Calculated properties

Ga$_3$PAs$_2$ in No. 44, (010) slab, 18.0 Å film
functional: DFT (r2SCAN)
CBM depth below vacuum: 3.99 eV

tungsten disulfide, atomically thin sheet
functional: optB88-vdW
CBM depth below vacuum: 3.92 eV

indium monosulfide in No. 187, atomically thin sheet, 1 layer
functional: r2SCAN+D3(BJ)
CBM depth below vacuum: 4.33 eV

strontium hydride in No. 225, (110) slab, 8.3 Å film
functional: hybrid DFT (HSE06)
CBM depth below vacuum: 1.38 eV

hexagonal Na3Sb in P63/mmc, (0001) surface, 4.8 Å film
functional: PBE+D3
CBM depth below vacuum: 1.52 eV
lab value: Na3Sb (P63/mmc): electron affinity = 2.1 eV

ordered AlTe$_{0.5}$Se$_{0.5}$, atomically thin sheet
functional: DFT-PBE
remark: doubtful
CBM depth below vacuum: 3.63 eV

Ge4Si in C2/m, (100) surface, 17.2 Å film, hydrogen-capped
functional: HSE06@PBE
CBM depth below vacuum: 3.45 eV

ordered SnS$_{0.5}$Se$_{1.5}$ in No. 6, atomically thin sheet, 2 layers
functional: HSE06@PBE
remark: doubtful
CBM depth below vacuum: 5.24 eV

2H-silicon carbide, (10-10) slab, 10.7 Å film, hydrogen-capped
functional: r2SCAN+D4
CBM depth below vacuum: 1.99 eV

In$_4$GaAs$_4$Sb in No. 160, (11-20) slab, 8.6 Å film
functional: DFT-PBEsol
CBM depth below vacuum: 4.01 eV

ordered In$_{0.5}$Ga$_{0.5}$S in No. 160, atomically thin sheet, 1 layer
functional: PBE+D3(BJ)
remark: doubtful
CBM depth below vacuum: 4.54 eV

BiSbSe$_2$Te, atomically thin sheet
functional: DFT-PBEsol
CBM depth below vacuum: 4.77 eV

2H-tin disulfide in No. 164, atomically thin sheet, 2 layers
functional: PBEsol+D3(BJ)
CBM depth below vacuum: 5.19 eV
lab value: SnS2 (P-3m1): electron affinity = 4.2 eV

GeSi2 in C2/m, (001) surface, 19.2 Å film, hydrogen-capped
functional: HSE06@PBE
CBM depth below vacuum: 3.43 eV

wurtzite GaAs in P63mc, (10-10) surface, 3.5 Å film
functional: optB88-vdW
CBM depth below vacuum: 3.75 eV
lab value: GaAs (F-43m): electron affinity = 4.07 eV (p-type)

Al5P2As3 in Cm, (010) surface, 5.9 Å film
functional: DFT-PBEsol
CBM depth below vacuum: 5.19 eV

tetragonal rutile tin dioxide, (001) slab, 9.6 Å film
functional: SCAN
CBM depth below vacuum: 5.88 eV
lab value: SnO2 (rutile, P42/mnm): electron affinity = 4.5 eV (approximate, from conduction band minimum versus vacuum)

MoSSe in No. 164, atomically thin sheet, 3 layers
functional: PBE+D3(BJ)
remark: doubtful
CBM depth below vacuum: 4.52 eV

wurtzite AlN in P63mc, (10-10) surface, 5.4 Å film
functional: DFT-PBEsol
CBM depth below vacuum: 3.18 eV
lab value: AlN (P63mc): electron affinity = 1.9 eV

pseudobrookite magnesium dititanate, (001) slab, 15.0 Å film
functional: DFT-PBEsol
CBM depth below vacuum: 3.86 eV

sodium lanthanum oxide, film with its surfaces parallel to the (110) planes, about 8 Å thick, with Sm for the outermost La
functional: DFT-PBE
CBM depth below vacuum: 2.88 eV

diamond cubic silicon in No. 227, (111) slab, 6.3 Å film, hydrogen-capped
functional: PW91
CBM depth below vacuum: 3.55 eV

TiRhCl$_6$ in No. 5, atomically thin sheet, 2 layers
functional: DFT (LDA)
CBM depth below vacuum: 5.40 eV

In3AsSb2 in I-4m2, (100) surface, 9.1 Å film
functional: hybrid DFT (HSE06)
CBM depth below vacuum: 3.72 eV